{"compound": "(10-10) Sn2AuLi surface", "space_group": "P-3m1", "system": "7.5 Å thick", "method": "PET-OMat-S (machine-learned potential)", "surface energy [J/m²]": 0.5}
{"compound": "(001) B20 cobalt monogermanide surface", "system": "9.2 Å thick", "method": "DFT-PBEsol", "surface energy [J/m²]": 1.6}
{"compound": "(100) MnCdS2 surface", "space_group": "Pmn2_1", "system": "4.1 Å thick", "method": "DFT-PBEsol", "remark": "doubtful: it includes the strain energy of another functional's geometry", "surface energy [J/m²]": 0.5}
{"compound": "(001) SnHfSe4 surface", "space_group": "I4_1/a", "system": "13.7 Å thick", "method": "DFT-PBEsol", "surface energy [J/m²]": 0.5}
{"compound": "rock-salt ZrN", "space_group": "Fm-3m", "system": "(001) surface, 11.4 Å film", "method": "r2SCAN+rVV10", "remark": "doubtful: it includes the strain energy of another functional's geometry", "surface energy [J/m²]": 1.8}
{"compound": "(001) orthorhombic dimolybdenum carbide surface", "system": "7.8 Å thick", "method": "MACE-MPA-0 (machine-learned potential)", "surface energy [J/m²]": 3.2}
{"compound": "(11-20) ordered Ga0.25Al0.75N surface", "space_group": "P3m1", "system": "7.8 Å thick", "method": "PET-OMat-S (machine-learned potential)", "surface energy [J/m²]": 2.1}
{"compound": "(110) zinc-blende cadmium telluride surface", "system": "20.6 Å thick", "method": "DFT-PBEsol", "surface energy [J/m²]": 0.3}
{"compound": "(10-10) Ni3Mo2P surface", "space_group": "P6_3/mmc", "system": "8.1 Å thick", "method": "DFT (LDA)", "remark": "doubtful: it includes the strain energy of another functional's geometry", "surface energy [J/m²]": 3.1}
{"compound": "(11-20) ordered Al0.5Ga0.5P surface", "space_group": "P3m1", "system": "5.8 Å thick", "method": "DFT (LDA)", "remark": "doubtful: it includes the strain energy of another functional's geometry", "surface energy [J/m²]": 1.0}
{"compound": "(10-10) FeNi surface", "space_group": "R-3m", "system": "5.0 Å thick", "method": "DFT-PBEsol", "surface energy [J/m²]": 2.7}
{"compound": "Ga3As2Sb", "space_group": "P3m1", "system": "(11-20) surface, 6.2 Å film", "method": "PET-OMAD-S (machine-learned potential)", "surface energy [J/m²]": 0.6}